Computed values

- MnPt$_{7}$Si$_{2}$ (100) surface (space group I4/mmm), 3.9 Å film: HSE (remark: not the ground state) calculated E$_{g}$ 0.00 eV